Simulation summary

r2SCAN-D4/SMD//B3LYP-D4 predicts that the Si-N cleavage reaction in silicon nitride wet etching by aqueous H2F3⁻ (model cluster Si(OH)3-N(SiH3)2) (3 further explicit waters, etchant at 1 mol/L, associative path) (remark: this method missed its lab check; the change with temperature is unreliable; ωB97M-V's Si-N barriers are far below those from measured etch rates) has a common logarithm of the transition-state theory (TST) rate per bond per second in 1 molar etchant at 80 °C of 4.2. PBE0-D3(BJ)/SMD//B3LYP-D4 gives the Si-N cleavage reaction in silicon nitride wet etching by aqueous H2PO4⁻ (model cluster Si(NH2)3-N(SiH3)2) (3 further explicit waters, etchant at 1 mol/L, associative path) (remark: this method missed its lab check; the change with temperature is unreliable; probably overstates the barrier, as another protonated group would leave first; ωB97M-V's Si-N barriers are far below those from measured etch rates) a common logarithm of the transition-state theory (TST) rate per bond per second in 1 molar etchant at 80 °C of 4.8 and a common logarithm of the transition-state theory (TST) rate per bond per second in 1 molar etchant at 160 °C of 4.8. ωB97M-V/C-PCM//B3LYP-D4 predicts that the NH3-aided reaction of liquid water with Si(SiH3)3-F (a cluster model of silicon after a halogen etch) that breaks the Si-F bond (3 further explicit waters, etchant at 1 mol/L, associative path) (remark: this method missed its lab check; the change with temperature is unreliable) has a common logarithm of the transition-state theory (TST) rate per bond per second in 1 molar etchant at 80 °C of 5.7. LC-ωPBE-D3(BJ)/SMD//B3LYP-D4 predicts that HF-induced splitting of YCl2(H2O)-OY(OH)2(H2O) (Y2O3 model cluster) at its Y–O bond with H3O⁺ as co-reactant under aqueous conditions (3 further explicit waters, etchant at 1 mol/L, its parts already together, a path on which the metal first binds the new group) (remark: this method missed its lab check; the change with temperature is unreliable; the metal has fewer neighbors than in many solids, so may react far more easily than its film; the metal may hold too few waters; ωB97M-V's barriers on metals are below measured ones; forms with a further bridge, which can be much lower, were left out) has a log10(k_Eyring/s⁻¹) per bond at 80 °C with 1 mol/L pre-associated etchant of 4.1. LC-ωPBE-D3(BJ)/SMD//B3LYP-D4 gives the wet chemical oxidation of the Ge-Si bond in SiGe (cluster model Ge(SiH3)(OH)2-SiH3) by ClO⁻ in water (3 further explicit waters, etchant at 1 mol/L, multistep oxidation) (remark: this method missed its lab check; the change with temperature is unreliable; ωB97M-V's barriers for Ge and SiGe are far above those from measured etch rates) a common logarithm of the transition-state theory (TST) rate per bond per second in 1 molar etchant at 80 °C of 1.8. r2SCAN-D4/SMD//B3LYP-D4 gives the aqueous cleavage of the Si-N bond of Si(NHSiH3)2F-NHSiH3 (a cluster model of silicon nitride) by NH2OH (by its O) (3 further explicit waters, etchant at 1 mol/L, associative path) (remark: this method missed its lab check; the change with temperature is unreliable; ωB97M-V's Si-N barriers are far below those from measured etch rates) a common logarithm of the transition-state theory (TST) rate per bond per second in 1 molar etchant at 80 °C of 3.3. PBE0-D3(BJ)/SMD//B3LYP-D4 gives the wet-etch step in which HF in water breaks the Ge-Si bond of the SiGe cluster model Ge(OH)2F-SiH3 (3 further explicit waters, etchant at 1 mol/L, associative path) (remark: this method missed its lab check; the change with temperature is unreliable; ωB97M-V's barriers for Ge and SiGe are far above those from measured etch rates) a common logarithm of the transition-state theory (TST) rate per bond per second in 1 molar etchant at 80 °C of -16.4. PBE0-D3(BJ)/SMD//B3LYP-D4 gives the aqueous cleavage of the Ge-O bond of Ge(OH)3-OH by HF with H3O⁺ (3 further explicit waters, etchant at 1 mol/L, its parts already together, associative path) (remark: this method missed its lab check; the change with temperature is unreliable) a log10(k_Eyring/s⁻¹) per bond at 80 °C with 1 mol/L pre-associated etchant of 5.5. ωB97M-V/C-PCM//B3LYP-D4 gives the Ge(SiH3)(OH)2-SiH3 + HF2⁻ + NH4⁺ reaction (aqueous, Ge-Si cleavage, SiGe cluster model) (3 further explicit waters, etchant at 1 mol/L, its parts already together, associative path) (remark: this method missed its lab check; the change with temperature is unreliable; ωB97M-V's barriers for Ge and SiGe are far above those from measured etch rates) a log10(k_Eyring/s⁻¹) per bond at 80 °C with 1 mol/L pre-associated etchant of -8.3. PBE0-D3(BJ)/SMD//B3LYP-D4 gives the aqueous cleavage of the Si-O bond of Si(OH)3-OSi(OH)3 (a cluster model of SiO2) by F⁻ (3 further explicit waters, etchant at 1 mol/L, associative path) (remark: this method missed its lab check; the change with temperature is unreliable) a common logarithm of the transition-state theory (TST) rate per bond per second in 1 molar etchant at 80 °C of 3.5. ωB97M-V/C-PCM//B3LYP-D4 gives Si cluster model Si(SiH3)(OH)2-H undergoing Si-H oxidation by aqueous HO2⁻ (3 further explicit waters, etchant at 1 mol/L, multistep oxidation) (remark: this method missed its lab check; the change with temperature is unreliable) a common logarithm of the transition-state theory (TST) rate per bond per second in 1 molar etchant at 80 °C of 4.0. LC-ωPBE-D3(BJ)/SMD//B3LYP-D4 predicts that the aqueous cleavage of the Hf-O bond of Hf(OH)3-OTi(OH)3 (a cluster model of doped or mixed HfO2) by HF2⁻ (3 further explicit waters, etchant at 1 mol/L, a path on which the metal first binds the new group) (remark: this method missed its lab check; the change with temperature is unreliable; another path, with a much lower barrier, may be taken instead; the metal has fewer neighbors than in many solids, so may react far more easily than its film; the metal may hold too few waters; ωB97M-V's barriers on metals are below measured ones; forms with a further bridge, which can be much lower, were left out) has a common logarithm of the transition-state theory (TST) rate per bond per second in 1 molar etchant at 80 °C of 2.5. PBE0-D3(BJ)/SMD//B3LYP-D4 gives the reaction of the HF2⁻ anion with Sc(OH)2(H2O)–OSc(OH)2(H2O) (model compound for Sc2O3) that cleaves the Sc–O linkage in water (3 further explicit waters, etchant at 1 mol/L, a path on which the metal first binds the new group) (remark: this method missed its lab check; the change with temperature is unreliable; the metal has fewer neighbors than in many solids, so may react far more easily than its film; the metal may hold too few waters; ωB97M-V's barriers on metals are below measured ones; forms with a further bridge, which can be much lower, were left out) a common logarithm of the transition-state theory (TST) rate per bond per second in 1 molar etchant at 80 °C of 5.8. LC-ωPBE-D3(BJ)/SMD//B3LYP-D4 predicts that the Si-H cleavage reaction between the F⁻ anion and silicon in aqueous media (cluster model: SiH(SiH3)2-H) (2 further explicit waters, etchant at 1 mol/L, associative path) (remark: this method missed its lab check; the change with temperature is unreliable) has a common logarithm of the transition-state theory (TST) rate per bond per second in 1 molar etchant at 80 °C of -5.7. LC-ωPBE-D3(BJ)/SMD//B3LYP-D4 predicts that the wet chemical oxidation of the Ge-Si bond in SiGe (cluster model GeH2(SiH3)-SiH3) by HO2⁻ in water (1 further explicit water, etchant at 1 mol/L, multistep oxidation) (remark: this method missed its lab check; the change with temperature is unreliable; with so few waters the separated reactants lie too high, so the etchant seems too reactive; ωB97M-V's barriers for Ge and SiGe are far above those from measured etch rates) has a common logarithm of the transition-state theory (TST) rate per bond per second in 1 molar etchant at 80 °C of 2.9. LC-ωPBE-D3(BJ)/SMD//B3LYP-D4 gives acidic Sn–O hydrolysis (cluster: Sn(OH)3-OSn(OH)3, model for: SnO2, etchant: aq. H3O⁺) (2 further explicit waters, etchant at 1 mol/L, hydrolysis) (remark: this method missed its lab check; the change with temperature is unreliable; the metal has fewer neighbors than in many solids, so may react far more easily than its film; the metal may hold too few waters; ωB97M-V's barriers on metals are below measured ones; forms with a further bridge, which can be much lower, were left out) a common logarithm of the transition-state theory (TST) rate per bond per second in 1 molar etchant at 80 °C of 4.5 and a common logarithm of the transition-state theory (TST) rate per bond per second in 1 molar etchant at 160 °C of 5.9. ωB97M-V/C-PCM//B3LYP-D4 gives Si–C bond cleavage in Si(OH)3-CH2SiH3 (SiC or SiCO cluster model) via acid hydrolysis with H3O⁺ in water (4 further explicit waters, etchant at 1 mol/L, direct path with no adduct) (remark: this method missed its lab check; the change with temperature is unreliable; probably too high, as the hydronium must stay beside the bond) a common logarithm of the transition-state theory (TST) rate per bond per second in 1 molar etchant at 80 °C of -12.0 and a common logarithm of the transition-state theory (TST) rate per bond per second in 1 molar etchant at 160 °C of -9.3. r2SCAN-D4/SMD//B3LYP-D4 predicts that the aqueous cleavage of the Ga-P bond of Ga(OH)2(H2O)-PH2 (a cluster model of GaP) by HF (1 further explicit water, etchant at 1 mol/L, a path on which the metal first binds the new group) (remark: this method missed its lab check; the change with temperature is unreliable; the metal has fewer neighbors than in many solids, so may react far more easily than its film; the metal may hold too few waters; ωB97M-V's barriers on metals are below measured ones) has a common logarithm of the transition-state theory (TST) rate per bond per second in 1 molar etchant at 80 °C of 4.8. ωB97M-V/C-PCM//B3LYP-D4 predicts that the aqueous cleavage of the Si-O bond of SiF3-OSi(OH)F2 (a cluster model of SiO2) by HF2⁻ (3 further explicit waters, etchant at 1 mol/L, associative path) (remark: this method missed its lab check; the change with temperature is unreliable) has a common logarithm of the transition-state theory (TST) rate per bond per second in 1 molar etchant at 80 °C of 9.3. r2SCAN-D4/SMD//B3LYP-D4 gives the reaction of Si(OH)3-NH2 (SiN cluster model) with liquid water to break the Si-N bond (3 further explicit waters, in pure water, associative path) (remark: this method missed its lab check; the change with temperature is unreliable; ωB97M-V's Si-N barriers are far below those from measured etch rates) a log10 of the pseudo-first-order Eyring rate constant per bond in s⁻¹ at 80 °C in pure water of 6.1 and a log10 of the pseudo-first-order Eyring rate constant per bond in s⁻¹ at 160 °C in pure water of 5.7. ωB97M-V/C-PCM//B3LYP-D4 gives the breaking of the Si-Ge bond in a cluster model of SiGe, SiH(OH)2-GeH3, on reaction with F⁻ in the aqueous phase (3 further explicit waters, etchant at 1 mol/L, associative path) (remark: this method missed its lab check; the change with temperature is unreliable; ωB97M-V's barriers for Ge and SiGe are far above those from measured etch rates) a common logarithm of the transition-state theory (TST) rate per bond per second in 1 molar etchant at 80 °C of 6.1. PBE0-D3(BJ)/SMD//B3LYP-D4 predicts that the oxidative reaction of CH3C(O)OOH with the Ge–Ge linkage of Ge(GeH3)2(OH)–GeH3 (a molecular model of germanium) in aqueous medium (3 further explicit waters, etchant at 1 mol/L, one-step oxidation) (remark: this method missed its lab check; the change with temperature is unreliable; B3LYP-D4 and ωB97M-V disagree, so the saddle may be misplaced; ωB97M-V's barriers for Ge and SiGe are far above those from measured etch rates) has a common logarithm of the transition-state theory (TST) rate per bond per second in 1 molar etchant at 80 °C of -5.5. DLPNO-CCSD(T)/CBS//B3LYP-D4 plus ωB97M-V/SMD solvation gives the aqueous oxidation of the Si-H bond of SiH(SiH3)2-H (a cluster model of silicon) by H2O2 with F⁻ (3 further explicit waters, etchant at 1 mol/L, its parts already together, multistep oxidation) (remark: this method missed its lab check; the change with temperature is unreliable) a log10(k_Eyring/s⁻¹) per bond at 80 °C with 1 mol/L pre-associated etchant of -6.1. ωB97M-V/C-PCM//B3LYP-D4 predicts that hydrolytic cleavage of the silicon–oxygen bond of the SiO2 model compound Si(OSiH3)3-OH facilitated by aqueous H3PO4 (3 further explicit waters, etchant at 1 mol/L, associative path) (remark: this method missed its lab check; the change with temperature is unreliable) has a common logarithm of the transition-state theory (TST) rate per bond per second in 1 molar etchant at 80 °C of -0.9 and a common logarithm of the transition-state theory (TST) rate per bond per second in 1 molar etchant at 160 °C of -0.5.